First-principles data

compound & space group & system & theory & remark & result \\
\hline
monoclinic ZrO2 & P21/c & Y on Zr's site next to interstitial H, in its lowest form at each charge & DFT-r2SCAN & the pair may not be bound; not checked against measurements & lowest principal value of the elastic dipole (positive if it expands the crystal) (charge -2, Fermi level at the valence band top) 9.1 eV; middle principal value of the elastic dipole (positive if it expands the crystal) (charge -2, Fermi level at the valence band top) 11.7 eV; highest principal value of the elastic dipole (positive if it expands the crystal) (charge -2, Fermi level at the valence band top) 21.7 eV \\
3C-SiC & F-43m & Al on Si's site next to B on Si's site, in its lowest form at each charge & DFT-r2SCAN & not checked against measurements & lowest principal value of the elastic dipole (positive if it expands the crystal) (charge 0) -6.0 eV; middle principal value of the elastic dipole (positive if it expands the crystal) (charge 0) -0.6 eV; highest principal value of the elastic dipole (positive if it expands the crystal) (charge 0) -0.2 eV \\
β-Ga$_{2}$O$_{3}$ & - & Ga-Zn pair (Ga$_{i}$–Zn$_{Ga}$), in its lowest form at each charge & DFT-r2SCAN & not checked against measurements & lowest principal value of the elastic dipole (positive if it expands the crystal) (charge +2, Fermi level at the valence band top) 9.9 eV; middle principal value of the elastic dipole (positive if it expands the crystal) (charge +2, Fermi level at the valence band top) 17.1 eV; highest principal value of the elastic dipole (positive if it expands the crystal) (charge +2, Fermi level at the valence band top) 22.5 eV \\
zinc blende GaAs & No. 216 & Se-Mg pair (Se$_{As}$–Mg$_{Ga}$), in its lowest form at each charge & DFT-HSE06 & - & lowest principal value of the elastic dipole (positive if it expands the crystal) (charge 0) 3.3 eV; middle principal value of the elastic dipole (positive if it expands the crystal) (charge 0) 4.2 eV; highest principal value of the elastic dipole (positive if it expands the crystal) (charge 0) 4.2 eV \\
monoclinic HfO2 & P21/c & Nb on Hf's site next to interstitial N, in its lowest form at each charge & DFT-r2SCAN & not checked against measurements & lowest principal value of the elastic dipole (positive if it expands the crystal) (charge +2, Fermi level at the valence band top) -4.6 eV; middle principal value of the elastic dipole (positive if it expands the crystal) (charge +2, Fermi level at the valence band top) 4.5 eV; highest principal value of the elastic dipole (positive if it expands the crystal) (charge +2, Fermi level at the valence band top) 7.9 eV \\
α-quartz SiO$_{2}$ & No. 154 & Li-Ga pair (Li$_{i}$–Ga$_{Si}$), in its lowest form at each charge & DFT-HSE06 & not checked against measurements & lowest principal value of the elastic dipole (positive if it expands the crystal) (charge 0) 1.2 eV; middle principal value of the elastic dipole (positive if it expands the crystal) (charge 0) 1.9 eV; highest principal value of the elastic dipole (positive if it expands the crystal) (charge 0) 6.3 eV \\
alpha-Al$_{2}$O$_{3}$ & - & Re replacing Al, in its lowest form at each charge & DFT-r2SCAN & the supercell may bias an open shell's anisotropy; not checked against measurements & lowest principal value of the elastic dipole (positive if it expands the crystal) (charge 0) 12.0 eV; middle principal value of the elastic dipole (positive if it expands the crystal) (charge 0) 14.3 eV; highest principal value of the elastic dipole (positive if it expands the crystal) (charge 0) 15.3 eV \\
ZnTe & F-43m & Cu on Zn's site, in its lowest form at each charge & DFT-HSE06 & not checked against measurements & lowest principal value of the elastic dipole (positive if it expands the crystal) (charge 0) -4.1 eV; middle principal value of the elastic dipole (positive if it expands the crystal) (charge 0) -1.0 eV; highest principal value of the elastic dipole (positive if it expands the crystal) (charge 0) -1.0 eV \\
diamond-cubic Ge & Fd-3m & Pd on Ge's site, in its lowest form at each charge & DFT-r2SCAN & - & lowest principal value of the elastic dipole (positive if it expands the crystal) (charge +1, Fermi level at the valence band top) -2.0 eV; middle principal value of the elastic dipole (positive if it expands the crystal) (charge +1, Fermi level at the valence band top) -2.0 eV; highest principal value of the elastic dipole (positive if it expands the crystal) (charge +1, Fermi level at the valence band top) 3.9 eV \\
Si$_{2}$N$_{2}$O & No. 36 & O-N pair (O$_{N}$–N$_{O}$), in its lowest form at each charge & DFT-HSE06 & not checked against measurements & lowest principal value of the elastic dipole (positive if it expands the crystal) (charge -2, Fermi level at the valence band top) -5.4 eV; middle principal value of the elastic dipole (positive if it expands the crystal) (charge -2, Fermi level at the valence band top) -0.6 eV; highest principal value of the elastic dipole (positive if it expands the crystal) (charge -2, Fermi level at the valence band top) 8.2 eV \\
rutile GeO$_{2}$ & - & Pd interstitial, in the lowest form on its migration path & DFT-HSE06 & not checked against measurements & lowest principal value of the elastic dipole (positive if it expands the crystal) (charge +2, Fermi level at the valence band top) 16.1 eV; middle principal value of the elastic dipole (positive if it expands the crystal) (charge +2, Fermi level at the valence band top) 28.7 eV; highest principal value of the elastic dipole (positive if it expands the crystal) (charge +2, Fermi level at the valence band top) 45.5 eV \\
HfSiO$_{4}$ & No. 141 & Ru interstitial, in the lowest form on its migration path & DFT-HSE06 & the supercell may bias an open shell's anisotropy; not checked against measurements & lowest principal value of the elastic dipole (positive if it expands the crystal) (charge +2, Fermi level at the valence band top) 8.4 eV; middle principal value of the elastic dipole (positive if it expands the crystal) (charge +2, Fermi level at the valence band top) 10.7 eV; highest principal value of the elastic dipole (positive if it expands the crystal) (charge +2, Fermi level at the valence band top) 20.9 eV \\
c-BN & - & Mg-C pair (Mg$_{B}$–C$_{B}$), in its lowest form at each charge & DFT-HSE06 & not checked against measurements & lowest principal value of the elastic dipole (positive if it expands the crystal) (charge -2, Fermi level at the valence band top) 23.6 eV; middle principal value of the elastic dipole (positive if it expands the crystal) (charge -2, Fermi level at the valence band top) 31.8 eV; highest principal value of the elastic dipole (positive if it expands the crystal) (charge -2, Fermi level at the valence band top) 49.9 eV \\
cassiterite (SnO$_{2}$) & - & Zn-Ta pair (Zn$_{Sn}$–Ta$_{Sn}$), in its lowest form at each charge & DFT-r2SCAN & not checked against measurements & lowest principal value of the elastic dipole (positive if it expands the crystal) (charge -1, Fermi level at the valence band top) -3.4 eV; middle principal value of the elastic dipole (positive if it expands the crystal) (charge -1, Fermi level at the valence band top) -2.3 eV; highest principal value of the elastic dipole (positive if it expands the crystal) (charge -1, Fermi level at the valence band top) 1.3 eV \\
α-GaN & - & Ge-Fe pair (Ge$_{Ga}$–Fe$_{Ga}$), in its lowest form at each charge & DD-r2SCAN & not checked against measurements & lowest principal value of the elastic dipole (positive if it expands the crystal) (charge +1, Fermi level at the valence band top) -1.7 eV; middle principal value of the elastic dipole (positive if it expands the crystal) (charge +1, Fermi level at the valence band top) 1.3 eV; highest principal value of the elastic dipole (positive if it expands the crystal) (charge +1, Fermi level at the valence band top) 1.5 eV \\
cubic Y2O3 & Ia-3 & Sc on Y's site, in its lowest form at each charge & DFT-HSE06 & the supercell may bias an open shell's anisotropy; not checked against measurements & lowest principal value of the elastic dipole (positive if it expands the crystal) (charge +1, Fermi level at the valence band top) -7.5 eV; middle principal value of the elastic dipole (positive if it expands the crystal) (charge +1, Fermi level at the valence band top) -5.7 eV; highest principal value of the elastic dipole (positive if it expands the crystal) (charge +1, Fermi level at the valence band top) -3.2 eV \\